Simulation summary

monoclinic Ti4O3F9 (C2, No. 5); r²SCAN+U; electron effective mass m_n* (density of states): 1.9 m0; effective density of states in the conduction band at room temperature: 6.4e+19 per cm³; ΔE to next CB (same spin): 0.00 eV; exchange splitting between the conduction band minima of the two spin channels: 0.27 eV; effective mass (holes): 3.4 m0; m*_DOS,h: 2.6 m0
Ba2YCu2CoO7 (Pmmm); r²SCAN+U; number of electrons in occupied 3d states per Co atom: 7.1; occupied Co 3d band centre relative to the VBM: -3.76 eV; number of electrons in occupied 2p states per O atom: 5.2; occupied O 2p band centre relative to the VBM: -2.54 eV
orthorhombic SrIn2As (Amm2, No. 38); r²SCAN+rVV10; average volume per atom: 27.9 Å³ per atom
hexagonal TaAs (P-6m2, No. 187); r²SCAN; shear modulus of elasticity: 114 GPa; Young's modulus E: 283 GPa; Poisson ratio: 0.24; theoretical density: 12.2 g/cc; bulk modulus of elasticity: 180 GPa; universal anisotropy factor A_U: 1.0
rhombohedral AgPF6 (R-3m, No. 166); r²SCAN+rVV10; enthalpy of formation: -2.48 eV per atom
tetragonal Ag2ZnSiSe4 (I-4, No. 82); r²SCAN; electron effective mass in the ab plane: 0.15 m0; electron mass parallel to the c-axis: 0.15 m0
orthorhombic Pd2Zn (Pnma, No. 62); r²SCAN; mean Bader effective charge Q_B of Pd: -0.27 e; mean Bader effective charge Q_B of Zn: 0.53 e
tetragonal CsRb2SbSe4 (I-4, No. 82); HSE; computed band-gap energy: 2.66 eV
cubic RuRhCuGe (F-43m, No. 216); r²SCAN; g(E_F): 0.98 per eV per atom
monoclinic Mn3SnO6 (Pc, No. 7); r²SCAN+U; electron effective mass m_n* (density of states): 2.1 m0; effective density of states in the conduction band at room temperature: 7.9e+19 per cm³; ΔE to next CB (same spin): 0.53 eV; effective mass (holes): 6.0 m0; m*_DOS,h: 7.6 m0; valence band effective density of states N_v at room temperature: 5.3e+20 per cm³
orthorhombic RbNi4(PO4)3 (Pnnm, No. 58); r²SCAN+U; computed minimum direct band gap: 3.66 eV
monoclinic RbAu(SeO4)2 (C2/m, No. 12); r²SCAN; mean Bader effective charge Q_B of Rb: 0.93 e; mean Bader effective charge Q_B of Au: 1.34 e; mean Bader effective charge Q_B of Se: 2.90 e; mean Bader effective charge Q_B of O: -1.01 e
orthorhombic ordered Mg0.5Zn0.5Ga2 (Pmmm, No. 47); r²SCAN; interband imaginary permittivity ε″ at 0.5 eV: 112; interband imaginary permittivity ε″ at 0.75 eV: 77; interband imaginary permittivity ε″ at 1 eV: 70; interband imaginary permittivity ε″ at 1.25 eV: 55; interband imaginary permittivity ε″ at 1.5 eV: 39; interband imaginary permittivity ε″ at 2 eV: 27
orthorhombic Mg7Si8O22F2 (Pnnm, No. 58); r²SCAN + spin-orbit coupling; magnitude of the valence-band spin splitting: 0.00 meV; coefficient α of the SOC-induced valence-band spin splitting: 0.00 eV Å; conduction-band spin splitting: 0.00 meV; conduction-band spin-splitting constant α: 0.00 eV Å
orthorhombic CaCu4Al (Cmmm, No. 65); r²SCAN; Ca-3d N(E_F) per eV per Ca atom: 0.49; Cu-3d N(E_F) per eV per Cu atom: 0.12; Al-3p N(E_F) per eV per Al atom: 0.83
monoclinic Ir3Ge4 (C2/m, No. 12); r²SCAN; g(E_F): 0.43 per eV per atom